DFT results

AlAu8In2 (space group Immm, No. 71); r²SCAN; Au 5d partial density of states at the Fermi level per eV per Au atom: 0.079; In 5s partial density of states at the Fermi level per eV per In atom: 0.12; In 5p partial density of states at the Fermi level per eV per In atom: 0.40; Al 3p partial density of states at the Fermi level per eV per Al atom: 0.31